Calculated properties

Compound; Space group; Method; Result
Ba5TaN4F2; Amm2; r2SCAN; "hole mass along the b-axis 1.7 m0; m*h,∥c 5.1 m0; hole effective mass along a 42 m0"
Rb6I5; C2/m; r2SCAN+rVV10; "hole effective mass mh* at 9° from the (100) normal 1.9 m0; mh* (9° from c) 4.6 m0; hole mass along the b-axis 5.8 m0"
Rb3BiF7; Cm, #8; r2SCAN; "hole band mass in a direction inclined at 11° to [100] 10 m0; effective mass of holes at 11° to the ab-plane normal 26 m0; hole mass along the b-axis 31 m0"
Ag2NiCoF7; Imma, #74; r2SCAN+U; "m*h,∥c 2.9 m0; hole effective mass along a 8.7 m0; hole mass along the b-axis 14 m0"